{"compound": "0.25 ML O(hcp)/Ru(0001)-(2×2)", "system": "N atom (in C6H18N3Sn; bonded to 2 C and Sn; N-C 1.41 to 1.45 Å, N-Sn 2.12 Å) of reacted Sn(NMe2)4 (split into C6H18N3Sn (on Ru) and C2H6N (on Ru)), adsorbate coverage of 0.99 per nm²", "method": "r2SCAN ΔSCF on r2SCAN+rVV10 geometries", "remark": "not checked against measurements; other products may be lower", "core-level N 1s binding-energy shift (relative to N bonded to 2 C and Sn in gaseous Sn(NMe2)4, after adding the adsorbate-free surface's work function) [eV]": -0.61, "initial-state part of the N 1s shift (relative to N bonded to 2 C and Sn in gaseous Sn(NMe2)4, after adding the adsorbate-free surface's work function) [eV]": 1.68, "final-state (screening) part of the N 1s shift (relative to N bonded to 2 C and Sn in gaseous Sn(NMe2)4, after adding the adsorbate-free surface's work function) [eV]": -2.29}